Simulation summary

We ran r2SCAN+rVV10 on the reaction O-H* + Hf(MeCp)2Me2 → O-Hf(MeCp)2Me* + CH4 (Hf(MeCp)2Me2 = dimethylbis(methylcyclopentadienyl)hafnium) at a full inhibitor layer of bis(dimethylamino)dimethylsilane (bound by SiMe2(NMe2)2 + H* → SiC4H12N* + C2H7N; 2.1 per nm²) on amorphous SiO2 with 4.1 OH per nm² (1.45 nm² cell) (remark: one patch of a glass that a learned potential made; the slab has a lower form) and found that its transition-state H–C distance (reacting atoms) is 1.44 angstrom, its transition-state Hf–O distance (reacting atoms) is 2.62 angstrom, its transition-state O–H distance (reacting atoms) is 1.13 angstrom and its transition-state Hf–C distance (reacting atoms) is 2.48 angstrom.